crystal & symmetry & system & functional & result \\
\hline
Li6Sr3Ta2O11 & Pmma & at 300 K & r²SCAN & lattice thermal conductivity 2.4 W/(m K); isotopically pure lattice thermal conductivity 2.5 W/(m K); lattice thermal conductivity in 100 nm grains 2.0 W/(m K); lattice thermal diffusivity 0.89 mm²/s; isochoric heat capacity 2.75 MJ/(m³ K); heat capacity weighted anharmonic linewidth percent of frequency 4.6 \\
Sn$_4$SeS$_3$ & Pm & temp. 300 K & r2SCAN+rVV10 & lattice thermal conductivity (a) 1.5 W/(m K); lattice thermal conductivity (b) 3.4 W/(m K); lattice thermal conductivity (c) 0.98 W/(m K) \\
Gd$_2$GeB$_2$O$_8$ & Pbcn & temp. 300 K & r²SCAN & lattice thermal conductivity 5.9 W/(m K); isotopically pure lattice thermal conductivity 6.0 W/(m K); lattice thermal conductivity in 100 nm grains 3.7 W/(m K); lattice thermal diffusivity 2.4 mm²/s; isochoric heat capacity 2.49 MJ/(m³ K); heat capacity weighted anharmonic linewidth percent of frequency 1.1 \\
MnPdTeO$_6$ & P-31c & temp. 300 K & r2SCAN+U & lattice thermal conductivity (a) 16 W/(m K); lattice thermal conductivity (b) 16 W/(m K); lattice thermal conductivity (c) 5.9 W/(m K) \\